Computed values

| Formula | Symmetry | Method | Density [g/cc] | Formation energy ΔE_cp relative to the most competing phases [meV per atom] | N(E_F) [per eV per atom] |
|---|---|---|---|---|---|
| PrFe2Si2 | I4/mmm | r²SCAN | 6.12 | 9 | 0.30 |